Calculated properties

Within HSE06 on r²SCAN geometries, W_Ga-doped α-Ga$_2$O$_3$ (R-3c) at 3.12% Ga-site occupancy (1.3×10^21 cm^-3) (neutral-dopant supercell, cell held at the pristine r2SCAN lattice, point symmetry 3 at the site, spin-orbit coupling omitted) (remark: not checked against measurements) is found to have a W share of the CB edge of 0.7 % and a minority-spin CBM minus majority-spin CBM of 0.030 eV.